DFT (r2SCAN) gives the (01-12) surface of Ni2PtCu2Al5 [P3m1] a hydrogen adsorption energy calculated with the r²SCAN functional of -0.44 eV, an adsorption energy of CH3 calculated with the r²SCAN functional of 0.49 eV and a ΔE(H*) − ΔE(CH3*) computed with r2SCAN of -0.93 eV. DFT (r2SCAN) predicts that a (001)-oriented surface of AlCY [Cmcm, orthorhombic] (slab: large) has a hydrogen adsorption energy calculated with the r²SCAN functional of -0.87 eV.